Calculated properties

Q: What does a collision-limit estimate on ωB97M-V//PBE0-D3(BJ) with Lindemann falloff give for the gas-phase reaction BH2N(CH3)2 → BH2NCH3 + CH3 (remark: not checked against measurements)?
A: The log10(k_max / s⁻¹) at 300 °C in 100 Pa N2, with k_max an upper bound on the rate constant is -13.8.

Q: What does RPBE//r²SCAN+rVV10 give for the reaction Mo(CO)2* + CO(g) → Mo(CO)3* at the added Mo atom (originally bonded to 4 Mo) on Mo(110) with a single adatom (1.75 nm² cell) (remark: not checked against measurements; a state may be metastable; a structure isn't fully relaxed)?
A: The ligand-uptake reaction energy is -1.61 eV.

Q: What does RPBE-D3//r²SCAN+rVV10 give for GaEt3 adsorbed on β-Si3N4(0001) with 6.0 F and 6.0 NH per nm² (coverage 0.67 per nm², intact) (remark: not checked against measurements)?
A: The adsorption energy (negative if bound) is -0.62 eV.

Task: estimate the scalar-relativistic r²SCAN result for an isolated neutral K–Pt atom pair (lowest electronic state found, positive if the Pt end is positive).
Answer: dipole moment at a separation of 0.3 Å 3.78 D, dipole moment at a separation of 0.35 Å 3.45 D, dipole moment at a separation of 0.4 Å 3.04 D, dipole moment at a separation of 0.45 Å 1.56 D, dipole moment at a separation of 0.5 Å -0.39 D and dipole moment at a separation of 0.6 Å -1.19 D

Q: What does r²SCAN+rVV10 give for tetragonal BaTiO3 with a 180° domain wall parallel to (100) (at -2% biaxial strain across the polar axis) (remark: not checked against measurements)?
A: The computed band gap (of a single domain, on the supercell's k-mesh) is 2.32 eV, the computed band gap (with the walls, on the supercell's k-mesh) is 2.31 eV, the valence band edge relative to the single-domain value is 0.00 eV and the conduction band edge relative to a single domain's is -0.01 eV.

Q: What does ωB97M-V/C-PCM//B3LYP-D4 with no outer waters give for the complexation of aqueous [ReO2F3(H2O)] by HF to form [ReO2F3(HF)] with loss of H2O (remark: not checked against measurements, and ωB97M-V/SMD's mean absolute error on binding constants is 8.1 log units)?
A: The log K at 25 °C is -8.7.

Q: What does LAK with a full core hole on r²SCAN geometries give for an O atom (of a hydroxyl; neighbours In at 2.10 Å (which has 5 O), In at 2.10 Å (6 O); H at 0.990 Å; 0.99 Å from the defect) at interstitial H (charge +1; as a hydroxyl; nearest metals Ga at 2.5 Å, In at 2.7 Å, In at 2.7 Å, In at 2.8 Å and Zn at 3.1 Å) in low-density amorphous InGaZnO4 (5.53 g/cm³) (1 eV broadening, energy scale calibrated to ZnO's measured peak) (remark: not checked against measurements; a learned potential made the glass)?
A: The O K-edge XAS peak cross-section (1st of 2 peaks) is 0.66 Mb and the cross section at the 2nd of 2 maxima in the O K-edge NEXAFS is 1.50 Mb.

Task: estimate the rev-vdW-DF2//r²SCAN+rVV10 result for the reaction H2O(g) → OH* + H* (dissociative adsorption; OH goes to the In rest atom and H to the In adatom) at an adatom and the nearest rest atom (bare In and bare In) on bare InN(0001)-2×2 surface with In adatoms (1.30 nm² cell) (remark: r2SCAN+rVV10 missed its lab check on barriers).
Answer: E_a from the adsorbed state 0.86 eV and reverse barrier 1.55 eV

Q: What does hybrid DFT (HSE06) give for a H_{As} center in zinc-blende GaAs?
A: The upper limit of the stable charge-state range is 2 e.

Task: estimate the r²SCAN+rVV10 result for antipolar HfO2 (orthorhombic, Pbca, No. 61) with cation-site occupancies of 6.25% Al and 3.12% Ti and a compensating O-site vacancy fraction of 1.56% (stress-free, one quasi-random Hf29Al2TiO63 cell).
Answer: ECN of O 3.4 and mean bond distance of O to its bonded neighbours 2.108 Å

Q: What does ωB97M-V//ωB97X-D3(BJ) give for the gas-phase dissociative ionization e⁻ + RhCl(OH) → RhCl⁺ + OH + 2 e⁻ (remark: not checked against measurements)?
A: The 0 K thermochemical limit for the reaction is 11.93 eV.

Task: estimate the HSE06 on r²SCAN geometries result for Si3Ge (P-4m2) at a substitutional Bi doping level of 1.5×10²¹/cm³ (12.5% of Ge positions) (ordered alloy, periodic array of neutral dopants, at the undoped r2SCAN lattice, no spin-orbit coupling) (remark: not checked against measurements).
Answer: ΔE_VBM (doped minus undoped, host cores aligned) -0.043 eV, unfolded weight at the valence band edge E_v 98 %, Bi-projected weight of the valence-band edge 6.0 %, doping-induced conduction band edge shift (aligned at the host cores) -0.449 eV, spectral weight P_Km(k) of the conduction band edge state 83 % and Bi character of the CBM 13 %

Task: estimate the LDA on r²SCAN+rVV10 geometries result for H impurity replacing O at the 180° DW on (010) in the polar o-phase (Pca2_1) of HfO2 (with the tetragonal pattern reversed and the polar layers in register, which is locally Pbca, charge +1, defect at (0.25, 0.25, 0.25) of the non-polar parent's cell, 4-fold O site, one defect per 53 Å² of wall, wall moving with oxygen crossing the cation plane) (remark: not checked against measurements; uncorrected for its images' field, which can attract the wall).
Answer: E_a for the wall step through the defect, easier direction 0.993 eV, barrier to the wall stepping through the defect in the less favorable direction 1.005 eV, E_a for domain-wall motion past the defect (overall, easy direction) 1.024 eV and largest overall uphill energy for the domain wall to get past the defect, harder of the two directions 1.024 eV

Q: What does harmonic transition-state theory on rev-vdW-DF2 give for the surface reaction CCHCHCHCC(ads) + O(ads) → CCHCCHCC(ads) + OH(ads) on Ru(10-15) (remark: this method missed its lab check on barriers; the barrier may be too low, as DFT didn't follow the whole path; the barrier may be far too high, as the path may not begin at the reactant's lowest pose)?
A: The log10 of the forward rate constant in s⁻¹ at 200 °C, per site at unit coverages is -10.2, the log10 of the forward rate constant in s⁻¹ at 300 °C, per site at unit coverages is -6.1, the log10 of the forward rate constant in s⁻¹ at 400 °C, per site at unit coverages is -3.1 and the lg(k_rev/s⁻¹) at 300 °C, site-normalised, unit coverages is 0.9.

Q: What does r²SCAN ΔSCF on r²SCAN+rVV10 geometries give for an O atom (bonded to H and C) of gaseous methanol (MeOH) (isolated molecule)?
A: The O 1s BE (vs. E_vac, one-point calibration to experiment) is 539.10 eV, the O 1s BE shift from O with 2 bonded H neighbors in H2O vapor is -0.80 eV, the initial-state O 1s chemical shift referenced to O bonded to 2 H atoms in the free H2O molecule is -0.09 eV and the O 1s core-level shift minus its initial-state part, relative to O bonded to 2 H in gas-phase H2O is -0.71 eV.

Task: estimate the LAK on r²SCAN geometries result for Al-substituted 3C-SiC (F-43m) at a doping level of 1.5×10²¹ atoms/cm³ (3.12% of Si lattice positions) (periodic array of neutral dopants, at the undoped r2SCAN lattice, no spin-orbit coupling) (remark: the same calculation in HSE06 missed its lab check).
Answer: computed energy gap change of the dopant-free host with an equal number of holes in a homogeneous neutralizing background 0.041 eV, hole effective mass from the plasma frequency (undoped host in jellium, same p) 0.713 mₑ and bare plasma energy of the undoped host with the same number of holes in jellium 1.71 eV